First-principles data

Within binary-encounter-Bethe (BEB) theory on Hartree-Fock orbitals with an ωB97M-V threshold, gaseous Nb(OMe)2 (name: dimethoxoniobium) (remark: not checked against measurements; Hartree-Fock's electronic state may differ from DFT's) is found to have a peak electron-impact TICS of 13.9 Å² and an electron energy at the peak of the ionisation cross section of 78 eV.
gaseous BH2(PH3) (name: dihydrido(phosphine)boron) was studied in binary-encounter-Bethe (BEB) theory on Hartree-Fock orbitals with an ωB97M-V threshold (remark: not checked against measurements), where its peak electron-impact TICS equals 7.78 Å² and its electron energy at the peak of the ionisation cross section equals 60 eV.